Calculated properties

Ir on Mg's site in MgAl2O4 spinel [Fd-3m] was studied in r2SCAN with HSE06 band edges, where its zero-phonon line energy E_ZPL for capture of an electron by the defect with charge +1 equals 4.05 eV, its relaxation energy for electron capture in charge state +1 equals 1.22 eV, its mean phonon energy E_ph for capture of an electron by the +1 charge state equals 79 meV, its Huang–Rhys factor (lower bound) for electron capture in the +1 charge state equals 15.5, its classical nonradiative multiphonon (NMP) barrier for electron capture in charge state +1 equals 1.64 eV and its luminescence band width at room temperature for capture of an electron by the defect with charge +1 equals 0.76 eV.

Within HSE06, substitutional Nb on the Zn site (Nb_Zn) in cubic Zn₃MgSe₄ [P4̄3m, no. 215] (alloy with ordered site occupancies) is found to have a zero-phonon line energy E_ZPL for capture of an electron by the defect with charge +2 of 2.01 eV, a relaxation energy for electron capture in charge state +2 of 0.34 eV, a mean phonon energy E_ph for capture of an electron by the +2 charge state of 27 meV, a Huang–Rhys factor (lower bound) for electron capture in the +2 charge state of 12.5, a classical nonradiative multiphonon (NMP) barrier for electron capture in charge state +2 of 2.04 eV and a PL band maximum ħω_max for radiative capture of a CBM electron in charge state +2 of 1.67 eV.